{"compound": "amorphous InGaZnO4 of low density (5.53 g/cm³)", "system": "Ga atom (bonded to 4 O; 3.13 Å from the defect) at interstitial H (charge -1; as a hydroxyl; nearest metals In at 2.6 Å, In at 2.7 Å, In at 2.9 Å, Ga at 3.1 Å and In at 3.3 Å)", "method": "HSE06 on r²SCAN geometries", "remark": "such values missed their lab check; a learned potential made the glass; metals trap two of the electrons, and in HSE06 such forms are almost never as stable as charge +1", "⁷¹Ga quadrupolar coupling constant C_Q [MHz]": 16.5}